First-principles data

1. rhombohedral Ba-Mg-Pd compound Ba2MgPd in R3m, #160: r2SCAN+rVV10 mean Bader basin volume (Ba) 48.8 Å³, mean Bader basin volume (Mg) 17.3 Å³, mean Bader basin volume (Pd) 45.8 Å³
2. tetragonal ordered ZrGe0.5Si0.5Te in P-4m2, #115: r2SCAN+rVV10 mean Bader basin volume (Zr) 14.7 Å³, mean Bader basin volume (Ge) 20.0 Å³, mean Bader basin volume (Si) 19.2 Å³, mean Bader basin volume (Te) 33.5 Å³
3. hexagonal Ba7BrClF12 in P-6, #174: r²SCAN mean Bader basin volume (Ba) 23.6 Å³, mean Bader basin volume (Br) 35.1 Å³, mean Bader basin volume (Cl) 31.5 Å³, mean Bader basin volume (F) 15.2 Å³
4. RhBi2 in C2/m: r2SCAN+rVV10 mean Bader basin volume (Rh) 18.7 Å³, mean Bader basin volume (Bi) 28.1 Å³
5. monoclinic Co-Al compound Co2Al9 in P21/c, #14: r²SCAN mean Bader basin volume (Co) 32.6 Å³, mean Bader basin volume (Al) 10.7 Å³
6. tetragonal Li-Ag-Sn compound Li2AgSn2 in I41/amd, #141: r²SCAN mean Bader basin volume (Li) 4.0 Å³, mean Bader basin volume (Ag) 27.7 Å³, mean Bader basin volume (Sn) 34.8 Å³
7. orthorhombic SrAg4Si2 (strontium silver silicide) in Cmmm, #65: r²SCAN mean Bader basin volume (Sr) 18.1 Å³, mean Bader basin volume (Ag) 19.7 Å³, mean Bader basin volume (Si) 19.5 Å³
8. monoclinic SrLa3Cu4O10 (strontium lanthanum copper oxide) in Pm, #6: r²SCAN mean Bader basin volume (Sr) 15.6 Å³, mean Bader basin volume (La) 17.2 Å³, mean Bader basin volume (Cu) 9.5 Å³, mean Bader basin volume (O) 11.7 Å³
9. Sn2SiF8 in C2/m: r2SCAN+rVV10 mean Bader basin volume (Sn) 22.6 Å³, mean Bader basin volume (Si) 2.3 Å³, mean Bader basin volume (F) 14.7 Å³
10. rhombohedral Ba-Ag-Au-In compound BaAgAuIn in R3m, #160: r²SCAN mean Bader basin volume (Ba) 30.0 Å³, mean Bader basin volume (Ag) 26.1 Å³, mean Bader basin volume (Au) 30.5 Å³, mean Bader basin volume (In) 26.7 Å³
11. trigonal Cs2Bi2Al2O7 (cesium bismuth aluminum oxide) in P-3m1, #164: r²SCAN mean Bader basin volume (Cs) 33.7 Å³, mean Bader basin volume (Bi) 28.0 Å³, mean Bader basin volume (Al) 3.6 Å³, mean Bader basin volume (O) 18.3 Å³
12. Zr2Cu in I4/mmm: r²SCAN mean Bader basin volume (Zr) 18.5 Å³, mean Bader basin volume (Cu) 19.8 Å³